Within DFT-r2SCAN, Ag3PtNa2 [R-3m] is found to have a magnetic moment per atom of 0.00 μ_B/atom. Within DFT-PBEsol, Cu2LiAs [Fm-3m] is found to have a magnetic moment per atom of 0.00 μ_B/atom. TaIn2S2 [R-3m] was studied in vdW-DF-cx, where its magnetic moment per atom equals 0.00 μ_B/atom. HgTl2Br4 [Pbam] was studied in r2SCAN+rVV10, where its magnetic moment per atom equals 0.00 μ_B/atom. Within DFT-r2SCAN, Mo3Sc2Si4 [Pnma] is found to have a magnetic moment per atom of 0.00 μ_B/atom. Pt3Th3Sb4 [I-43d] was studied in DFT-r2SCAN, where its magnetic moment per atom equals 0.00 μ_B/atom. Within DFT-PBEsol, Ni2SrAs2 [I4/mmm] is found to have a magnetic moment per atom of 0.00 μ_B/atom. Li3(NH2)2Br [C2] was studied in HSE06+D3, where its magnetic moment per atom equals 0.00 μ_B/atom. Within r2SCAN+rVV10, Sn4AuK3 [Pmmn] is found to have a magnetic moment per atom of 0.00 μ_B/atom. AgKO [I4/mmm] was studied in r2SCAN+rVV10, where its magnetic moment per atom equals 0.00 μ_B/atom. Within DFT-r2SCAN, In3Sn [Pm-3m] is found to have a magnetic moment per atom of 0.00 μ_B/atom. Within DFT-r2SCAN, HgAgPS4 [Pc] is found to have a magnetic moment per atom of 0.00 μ_B/atom. Ge3TeS2 [Pnma] was studied in DFT-r2SCAN, where its magnetic moment per atom equals 0.00 μ_B/atom. Within DFT-HSE06, indium(I) tetrafluoroborate (InBF4) [F-43m] is found to have a magnetic moment per atom of 0.00 μ_B/atom. anhydrite (calcium sulfate) [Cmcm] was studied in DFT-PBEsol, where its magnetic moment per atom equals 0.00 μ_B/atom. CaThAs2O8 [I-4m2] was studied in DFT-r2SCAN, where its magnetic moment per atom equals 0.00 μ_B/atom. CuLi2Ge2 [I4_1/amd] was studied in DFT-r2SCAN, where its magnetic moment per atom equals 0.00 μ_B/atom. AlAuMg [F-43m] was studied in DFT-PBE, where its magnetic moment per atom equals 0.00 μ_B/atom. MoHgBa2O6 [Fm-3m] was studied in DFT-HSE06, where its magnetic moment per atom equals 0.00 μ_B/atom. Within r2SCAN+rVV10, calcium chloride iodide (CaICl) [Pmn2_1] is found to have a magnetic moment per atom of 0.00 μ_B/atom. Within DFT-PBE, Pt2KGe2 [I4/mmm] is found to have a magnetic moment per atom of 0.00 μ_B/atom. Within DFT-HSE06, AuSrH [P4/nmm] is found to have a magnetic moment per atom of 0.00 μ_B/atom. Cs2Ge2O5 [Cc] was studied in DFT-r2SCAN, where its magnetic moment per atom equals 0.00 μ_B/atom. Within DFT-PBEsol, double perovskite Ba2YSbO6 [Fm-3m] is found to have a magnetic moment per atom of 0.00 μ_B/atom.